Calculated properties

ZnSiO3 (space group Cm) by MACE-MPA-0 (machine-learned potential) -> lowest optical phonon at the zone centre (negative if imaginary) 69.27 cm⁻¹
W2MoSe6, atomically thin sheet by Stillinger-Weber (force field) -> lowest optical phonon at the zone centre (negative if imaginary) 139.2 cm⁻¹
hexagonal molybdenum monophosphide by DFT-LDA -> lowest optical phonon at the zone centre (negative if imaginary) 418.4 cm⁻¹
AlNa2BC2 (space group P-6m2) by DFT-LDA (remark: doubtful) -> lowest optical phonon at the zone centre (negative if imaginary) 120.1 cm⁻¹
GaAl3As4 (space group Amm2), +3% uniaxial strain along [100], other dimensions held by DFT (PBEsol) -> lowest optical phonon at the zone centre (negative if imaginary) 64.67 cm⁻¹
PbSiO3 (space group Pm-3m) by PET-OMAD-S (machine-learned potential) -> lowest optical phonon at the zone centre (negative if imaginary) 133.9 cm⁻¹
Li7AgO4 (space group Cm) by SevenNet-0 (machine-learned potential) -> lowest optical phonon at the zone centre (negative if imaginary) 67.26 cm⁻¹
TiAsCl (space group P3m1), +1% biaxial strain in the (0001) plane by DFT-LDA -> lowest optical phonon at the zone centre (negative if imaginary) 151.4 cm⁻¹
L12 lanthanum tristannide, +2.25% uniaxial strain along [001] by DFT (r2SCAN) -> lowest optical phonon at the zone centre (negative if imaginary) 32.75 cm⁻¹
WS2 (tungsten(IV) sulfide), atomically thin sheet, +2% biaxial strain in its plane by rSCAN -> lowest optical phonon at the zone centre (negative if imaginary) 289.2 cm⁻¹
β-trilithium antimonide, on the lattice of Li3Bi by DFT (PBE) -> lowest optical phonon at the zone centre (negative if imaginary) 138.0 cm⁻¹, mean electronic relative permittivity 10.43
Ga2Sc3N5 (space group I4/mmm) by PET-OMAD-S (machine-learned potential) -> lowest optical phonon at the zone centre (negative if imaginary) 84.84 cm⁻¹
TiSiO4 (titanium orthosilicate) (space group Cmmm) by DFT (PBE) (remark: doubtful) -> lowest optical phonon at the zone centre (negative if imaginary) 25.68 cm⁻¹
HfZrSi2 (space group Pmmm) by PET-OMAD-S (machine-learned potential) -> lowest optical phonon at the zone centre (negative if imaginary) 107.1 cm⁻¹
theta-tantalum(III) nitride (space group P-6m2), +1% biaxial strain in the (0001) plane by CHGNet 0.3.0 (machine-learned potential) -> lowest optical phonon at the zone centre (negative if imaginary) 383.2 cm⁻¹
ZnMgO2 (space group P3m1), at 10 GPa by DFT (r2SCAN) -> lowest optical phonon at the zone centre (negative if imaginary) 131.6 cm⁻¹, mean electronic relative permittivity 3.386, long-wavelength refractive index (mean over directions) 1.840